compound	case	theory	remark	shortest Ni–Si bond length [Å]	longest Ni–Si bond length [Å]	r(Ni_surf–N_ads) [Å]
clean (010) face of orthorhombic NiSi (Pnma, shortest axis b)	surface Ni atom (bonded to 3 Si, and to N of the adsorbate; level with the adsorbate-free surface's top heavy atom) beside reacted NO (split into N (on Ni and Si) and O (on Si)), surface concentration Γ = 0.89 nm⁻²	r2SCAN+rVV10	the thin slab distorts; the surface is metastable, as it has a lower form; other products may be lower	2.24	2.30	1.98